Calculated properties

fluorite-type CoSi$_{2}$(111) surface, film thickness 6.1 Å by LDA (remark: doubtful: it includes the strain energy of another functional's geometry) → surface energy 1.72 J/m²
InSb(100) surface (No. 44), film thickness 8.4 Å by SevenNet-0 (machine-learned potential) → surface energy 0.22 J/m²
Al$_{5}$P$_{4}$As(11$\bar{2}$0) surface (No. 160), film thickness 5.9 Å by LDA (remark: doubtful: it includes the strain energy of another functional's geometry) → surface energy 1.11 J/m²
GdC$_{2}$(110) surface (No. 139), film thickness 13.0 Å by PBEsol (remark: not the ground state) → surface energy 0.73 J/m²